ScSbSeTe<sub>2</sub> (space group R3m, rhombohedral), 2D slab, layer number N = 1 by PBE+D3(BJ) (remark: doubtful) => ionization potential (IP) 4.25 eV
fluorite CdF2 (space group Fm-3m), (110) surface, 21.0 Å film by PBE0@PBE => ionization potential (IP) 9.44 eV; vs experiment: CdF2 (Fm-3m): ionisation energy 11.7 eV (photoemission threshold, UPS)